When MnBO₃ in No. 15 is calculated with DFT-PBE, the mean atomic volume is 9.3 A^3/atom. We ran r2SCAN+rVV10 on BaAg2S2 in P-3m1 and found that its theoretical density is 5.86 g/cm3, its energy relative to the most stable decomposition products is 10 meV atom⁻¹ and its cohesive energy Ec is 4.00 eV atom⁻¹. We ran r2SCAN+U+rVV10 on the chromium molybdenum oxide Cr₂MoO₆ in No. 136 and found that its maximum local magnetic moment is 2.35 μB, its volume magnetization μ0M is 0.00 T and its energy of the lowest non-ferromagnetic order relative to the ferromagnetic state is -9 meV per magnetic atom. When RbCuGe2S5 in P2221 is calculated with DFT-HSE06, the calculated bandgap is 2.58 eV. When the cesium beryllium fluoride CsBeF₃ in No. 62 is calculated with DFT-HSE06, the calculated bandgap is 8.92 eV. We ran DFT-r2SCAN on the yttrium ruthenium cadmium hydride YRuCdH₆ in No. 160 and found that its theoretical density is 5.92 g/cm3, its cohesive energy Ec is 3.16 eV atom⁻¹ and its total density of states (TDOS) at EF is 0.18 per eV per atom. We ran DFT-PBE on the Eu-Au-In compound Eu₅Au₁₁In₄ in No. 87 and found that its calculated bandgap is 0.00 eV. When the lithium aluminum molybdenum oxide Li₃AlMo₂O₆ in No. 12 is calculated with r2SCAN+U, the magnetic moment per atom is 0.00 μB per atom. We ran DFT-r2SCAN on the yttrium beryllium silicide YBeSi in No. 119 and found that its theoretical density is 3.98 g/cm3, its energy relative to the most stable decomposition products is 95 meV atom⁻¹, its cohesive energy Ec is 4.81 eV atom⁻¹ and its total density of states (TDOS) at EF is 0.40 per eV per atom. When Sr₂CuO₂Br₂ in No. 139 is calculated with r2SCAN+rVV10, the theoretical density is 5.26 g/cm3, the energy relative to the most stable decomposition products is -40 meV atom⁻¹ and the cohesive energy Ec is 4.62 eV atom⁻¹. When FeCl2 in P42/nmc (double counting: following, kelvin: 600) is calculated with PBEsol+DMFT at 600 K, the magnetic-ion contribution to the states at the poorer edge of that gap is 87 %. When TiNbVMoC₄ in No. 156 is calculated with DFT-r2SCAN, the maximum local magnetic moment is 0.31 μB, the volume magnetization μ0M is 0.04 T, the absolute DOS spin polarization at EF is 20 % and the energy of the lowest non-ferromagnetic order relative to the ferromagnetic state is 0.0 meV per magnetic atom. When ordered In₀.₅Al₀.₅S in No. 140 is calculated with r2SCAN+rVV10, the mean atomic volume is 22.3 A^3/atom. We ran r2SCAN+rVV10 on Si3B18As8S in P321 and found that its theoretical density is 3.67 g/cm3, its energy relative to the most stable decomposition products is 65 meV atom⁻¹ and its cohesive energy Ec is 5.33 eV atom⁻¹. When LiBa₄HgTlF in No. 129 is calculated with DFT-r2SCAN, the theoretical density is 5.37 g/cm3, the energy relative to the most stable decomposition products is 46 meV atom⁻¹, the cohesive energy Ec is 2.71 eV atom⁻¹ and the total density of states (TDOS) at EF is 0.62 per eV per atom. When Sr₂MnO₃F in No. 129 is calculated with r2SCAN+rVV10, the heat of formation is -3.07 eV atom⁻¹.